With optB88-vdW//rev-vdW-DF2, we obtain for the loss of one H atom from adsorbed BH2Cl to the Ru(0001) surface, leaving BHCl* and H* (remark: not checked against measurements) a reaction energy (each species adsorbed separately) of 0.04 eV.
Calculations on the elementary step *CO → *C + *O on Mo(110) in the presence of 12.5 preadsorbed CO per nm² (1.12 nm² surface supercell) with r2SCAN+rVV10//rev-vdW-DF2 (remark: not checked against measurements) yield a reaction energy (each species adsorbed separately) of -1.08 eV.